First-principles data

Cd2P2Pb in #115, on the lattice of Mg2PbP2
functional: vdW-DF-cx
density of electronic states g(E) within roughly 0.2 eV on either side of the Fermi level: 0.443 states/eV per atom

CoRu in #156
functional: DFT-LDA
remark: doubtful
density of electronic states g(E) within roughly 0.2 eV on either side of the Fermi level: 1.390 states/eV per atom
near-E_F spin polarization: -11.51 %
maximum local spin moment: 1.368 μB

Cu2In2SbSn in #115, +1.5% biaxial strain in the (001) plane
functional: DFT (PBEsol)
density of electronic states g(E) within roughly 0.2 eV on either side of the Fermi level: 0.339 states/eV per atom
E_strain: 3.656 meV per atom
average of the two in-plane principal stresses (tension taken as positive): 2.096 GPa

N2NbRu2 in #160, on the lattice of Hf2NbN2
functional: DFT (PBE)
density of electronic states g(E) within roughly 0.2 eV on either side of the Fermi level: 0.795 states/eV per atom

Ti2AgIn in P4mm, +1% uniaxial strain along [100]
functional: DFT (PBEsol)
density of electronic states g(E) within roughly 0.2 eV on either side of the Fermi level: 0.932 states/eV per atom
Fermi-surface average of v_F: 2.716 10⁵ m/s

hcp Cu in #194, -1.6% biaxial strain in the (0001) plane
functional: DFT (PBEsol)
density of electronic states g(E) within roughly 0.2 eV on either side of the Fermi level: 0.322 states/eV per atom
Fermi-surface average of v_F: 10.10 10⁵ m/s
E_strain: 6.736 meV per atom
average of the two in-plane principal stresses (tension taken as positive): -5.600 GPa

Fe in Fm-3m, +1.6% biaxial strain in the (001) plane
functional: DFT (PBEsol)
remark: doubtful
density of electronic states g(E) within roughly 0.2 eV on either side of the Fermi level: 1.660 states/eV per atom
Fermi-surface average of v_F: 3.674 10⁵ m/s
E_strain: 7.035 meV per atom
average of the two in-plane principal stresses (tension taken as positive): 7.256 GPa

Sb in #221, at 1.5 GPa
functional: DFT (PBEsol)
density of electronic states g(E) within roughly 0.2 eV on either side of the Fermi level: 0.486 states/eV per atom
Fermi-surface average of v_F: 15.94 10⁵ m/s

AgAl3Cu in #8, +0.8% uniaxial strain along [100]
functional: SCAN
density of electronic states g(E) within roughly 0.2 eV on either side of the Fermi level: 0.311 states/eV per atom

Mg3PbS4 in #221, on the lattice of Mg3CdS4
functional: DFT (PBE)
density of electronic states g(E) within roughly 0.2 eV on either side of the Fermi level: 0.030 states/eV per atom

AgAuCu in #107
functional: DFT (PBE)
density of electronic states g(E) within roughly 0.2 eV on either side of the Fermi level: 0.301 states/eV per atom

Ta2Ti in #227
functional: r2SCAN meta-GGA
density of electronic states g(E) within roughly 0.2 eV on either side of the Fermi level: 1.311 states/eV per atom
near-E_F spin polarization: -62.82 %
maximum local spin moment: 0.793 μB